C at the Mo Σ3 (111) symmetric tilt GB with [1-10] tilt axis (bcc) (one solute atom per 0.69 nm²) was studied in RPBE (remark: the same calculation in r2SCAN missed its lab check), where its ΔE<sub>seg</sub> for the lowest-energy segregation site, bulk Mo interstitial reference (negative = attractive) equals -2.22 eV.